Computed values

transition-state theory on optB88-vdW//r2SCAN+rVV10 predicts that the reaction [C4H4N]* + HfCp(NMe2)3 → NMe2* + [C4H4N]Hf(C5H5)(NMe2)2* (HfCp(NMe2)3 = (cyclopentadienyl)tris(dimethylamido)hafnium) at a full inhibitor layer of pyrrole (bound by pyrrole → C4H4N* + ½ H2; 4.0 per nm²), less one molecule per cell, on bare Cu(111) (1.48 nm² cell, gas at 10 Pa) (remark: not checked against measurements; from a constrained structure, not a true saddle; with estimated vibrations) has a log10 k_fwd (k_fwd in s⁻¹, adsorbed reactant) at 250 °C of 5.6.
transition-state theory on HSE06-D3(BJ)//r2SCAN+rVV10 predicts that the reaction [I]* + HfCl4 → Cl* + [I]HfCl3* at a full inhibitor layer of iodoethane (bound by EtI → C2H5* + I*; 1.7 per nm²), less one molecule per cell, on non-crystalline HfO2 with 6.7 surface OH groups per square nanometer (cell footprint 1.19 nm², gas pressure set to 10 Pa) (remark: not checked against measurements; one patch of a glass that a learned potential made; with estimated vibrations) has a log10 k_fwd (k_fwd in s⁻¹, adsorbed reactant) at 250 °C of -8.3.
transition-state theory on optB88-vdW//r2SCAN+rVV10 predicts that the reaction O-[C4H12NSi]* + WF6 → O-WF5* + [C4H12NSi]F at a full inhibitor layer of bis(dimethylamino)dimethylsilane (bound by SiMe2(NMe2)2 + H* → SiC4H12N* + C2H7N; 2.1 per nm²) on non-crystalline SiO2 with 4.1 surface OH groups per square nanometer (cell footprint 1.45 nm², gas pressure set to 10 Pa) (remark: not checked against measurements; one patch of a glass that a learned potential made; the slab has a lower form; with estimated vibrations) has a log10 k_fwd (k_fwd in s⁻¹, adsorbed reactant) at 400 °C of -1.9.
transition-state theory on rev-vdW-DF2//r2SCAN+rVV10 predicts that the reaction Mo(CO)6 → Mo(CO)5* + CO at a full inhibitor layer of acetylacetone (enol) (bound by Hacac + OH* → C5H7O2* + H2O; 3.6 per nm²), less one molecule per cell, on amorphous Al2O3 with 7.2 OH per nm² (1.11 nm² cell, gas at 10 Pa) (remark: not checked against measurements; one patch of a glass that a learned potential made; the slab has a lower form; with estimated vibrations) has a log10 k_fwd (k_fwd in s⁻¹, adsorbed reactant) at 250 °C of -4.1.
transition-state theory on optB88-vdW//r2SCAN+rVV10 predicts that the reaction aniline → C6H7N* (in which its C bonds to the surface's O) on Ru(0001), with a quarter layer of O in hcp hollows (2×2) (1.01 nm² cell, gas at 10 Pa) (remark: r2SCAN+rVV10 missed its lab check on sticking probabilities; with estimated vibrations) has a log10 k_fwd (k_fwd in s⁻¹, adsorbed reactant) at 250 °C of 0.8.
transition-state theory on rev-vdW-DF2//r2SCAN+rVV10 predicts that the reaction [C2H3O2]* + Ta(NMe2)5 → NMe2* + [C2H3O2]Ta(NMe2)4* (Ta(NMe2)5 = pentakis(dimethylamido)tantalum) at a full inhibitor layer of acetic acid (bound by AcOH → C2H3O2* + ½ H2; 7.4 per nm²), less one molecule per cell, on bare (110) face of tungsten (cell footprint 1.48 nm², gas pressure set to 10 Pa) (remark: not checked against measurements; from a constrained structure, not a true saddle; with estimated vibrations) has a log10 k_fwd (k_fwd in s⁻¹, adsorbed reactant) at 250 °C of -69.5.
transition-state theory on optB88-vdW//r2SCAN+rVV10 predicts that the reaction N-H* + Hf(MeCp)2Me(OMe) → N-Hf(MeCp)2Me* + MeOH (Hf(MeCp)2Me(OMe) = methoxo(methyl)bis(methylcyclopentadienyl)hafnium) at a full inhibitor layer of butanal (bound by butanal → C4H8O*; 0.9 per nm²) on amorphous Si3N4 with 4.3 NH2 and 4.3 NH per nm² (1.16 nm² cell, gas at 10 Pa) (remark: not checked against measurements; its edge-sharing tetrahedra may be unusually reactive; one patch of a glass that a learned potential made; the slab has a lower form; with estimated vibrations) has a log10 k_fwd (k_fwd in s⁻¹, adsorbed reactant) at 250 °C of -1.1.
transition-state theory on optB88-vdW//r2SCAN+rVV10 predicts that the reaction Si-H* + BCl3 → Si-BCl2* + HCl on Si(110), with one H on each top Si atom (1.25 nm² cell, gas at 10 Pa) (remark: r2SCAN+rVV10 missed its lab check on sticking probabilities; with estimated vibrations) has a log10 k_fwd (k_fwd in s⁻¹, adsorbed reactant) at 250 °C of -6.6.
transition-state theory on optB88-vdW//r2SCAN+rVV10 predicts that the reaction MoO2Cl2 → MoOCl2* + O* at a full inhibitor layer of ethanol (bound by EtOH → C2H5O* + H*; 5.1 per nm²) on bare TiSi2 (C54) (001) (cell footprint 1.57 nm², gas pressure set to 10 Pa) (remark: not checked against measurements; from a constrained structure, not a true saddle; the inhibitors move aside, over an unknown barrier; the slab has a lower form; the top may be a constrained point on the way into the layer; with estimated vibrations) has a log10 k_fwd (k_fwd in s⁻¹, adsorbed reactant) at 400 °C of 8.7.
transition-state theory on optB88-vdW//r2SCAN+rVV10 predicts that the reaction [C6H4N3]* + Ru(EtCp)2 → EtCp* + [C6H4N3]Ru(EtCp)* (Ru(EtCp)2 = bis(ethylcyclopentadienyl)ruthenium) at a full inhibitor layer of benzotriazole (bound by benzotriazole → C6H4N3* + ½ H2; 5.0 per nm²) on clean TiN(100) (cell footprint 1.78 nm², gas pressure set to 10 Pa) (remark: not checked against measurements; a surface atom is drawn up, over an unknown barrier; from a constrained structure, not a true saddle; its electronic state is in doubt; with estimated vibrations) has a log10 k_fwd (k_fwd in s⁻¹, adsorbed reactant) at 250 °C of -108.0.
transition-state theory on HSE06-D3(BJ)//r2SCAN+rVV10 gives the reaction MoCp2H2 → MoH(C5H5)2* + H* (MoCp2H2 = bis(cyclopentadienyl)dihydridomolybdenum) on hydroxylated ZrO2(-111) in the monoclinic phase, with 4.5 bridging OH/nm² (cell footprint 1.33 nm², gas pressure set to 10 Pa) (remark: r2SCAN+rVV10 missed its lab check on sticking probabilities; includes a rearrangement of the surface; with estimated vibrations) a log10 k_fwd (k_fwd in s⁻¹, adsorbed reactant) at 250 °C of -10.5.